Calculated properties

platinum diffusion in bulk face-centered cubic rhodium by r2SCAN meta-GGA (remark: this method missed its lab check) → energy of the substitutional Pt above the most stable state of Pt there 0.00 eV, energy of the pair of substitutional Pt and a vacancy on Rh sites above the most stable state of Pt there 1.69 eV
Pt diffusion along the Ir(111)/Ti-terminated TiN(111) coincidence interface, matched at 16:13 surface cells, rotated by 13.9°, TiN strained by 0.8% and 0.8% by r2SCAN meta-GGA (remark: this method missed its lab check; an idealized interface) → energy of the substitutional Pt above the most stable state of Pt there 0.00 eV
Pt diffusion in bulk hcp Ru by r2SCAN meta-GGA (remark: this method missed its lab check) → energy of the substitutional Pt above the most stable state of Pt there 0.00 eV, energy of the pair of substitutional Pt and a vacancy on Ru sites above the most stable state of Pt there 2.60 eV